amorphous InGaZnO4, Zn atom (bonded to 4 O; 3.83 Å from the defect) (the lower in coupling of 2 such) at an O vacancy holding two H (charge +2; as one H on metal and a hydroxyl; the missing O was bonded to 3 In and 1 Ga; nearest metals In at 2.1 Å, In at 2.2 Å, Ga at 2.3 Å, In at 2.4 Å and Ga at 3.4 Å)
functional: HSE06 on r²SCAN geometries
remark: such values missed their lab check; a learned potential made the glass
electric quadrupole interaction constant C_Q(⁶⁷Zn): 22.8 MHz